Computed values

crystal & symmetry & case & theory & remark & result \\
\hline
ScTi3 & P63/mmc & - & r2SCAN+SOC & - & density of states within about 0.4 eV of the Fermi energy 1.127 states/eV per atom \\
Cs3YF6 & P-1 & Se substituting for F (site 1 of 3), 1 in every 18 substituted & DD-r2SCANH & doubtful & calculated width of the largest electronic gap close to EF 4.739 eV \\
Mg3RhPd2Ga3 & P-62m & neutral Rh-on-Ga antisite defect, 27 atoms per supercell & GGA-PBEsol & - & density of states within about 0.4 eV of the Fermi energy 0.454 states/eV per atom \\
monoclinic Ba2BiTaO6 & - & vanadium substituting for Bi, 1 in every 4 substituted & r²SCAN & - & total spin moment per cell 2 μ_B; largest on-site spin moment 1.622 μ_B \\
Sn5Te6 & C2/m & P substituting for Te (site 1 of 2), 1 in every 18 substituted & HSE & - & energy of substitution 1.1 eV \\
YZnSn2 & P4/nmm & - & r²SCAN & - & volume per atom 23 Å³ per atom \\
Sc3MnAl3Si2(10-10) & P-62m & 5.7 Å slab & GGA-PBEsol & not the ground state & γ_surf 1.7 J m-2 \\
Y2C3N6 & P-1 & Au substituting for Y, 1 in every 6 substituted & GGA-PBEsol & - & energy of substitution 9.4 eV \\